First-principles data

aqueous [Pd(NO3)(H2O)3]⁺ (square planar, singlet, ligand bound by 1 O; ligand, in any protonation state: nitrate) was studied in ωB97M-V/SMD//B3LYP-D4 with no outer waters, where its WBI(Pd–O_ligand) equals 0.39, its smallest Pd–O(water) Wiberg bond index (WBI) equals 0.30 and its maximum Pd–OH₂ Wiberg bond index equals 0.33.